Calculated properties

With rev-vdW-DF2, we obtain for Rh(acac)3 adsorbed on Rh(111) precovered with 3.8 NH per nm² (1.57 nm² cell, acac: acetylacetonate) (remark: this method missed its lab check on clean surfaces) an adsorption energy (negative if bound) of -1.42 eV and a change in adsorption energy from the clean surface (positive if weaker) of 1.02 eV.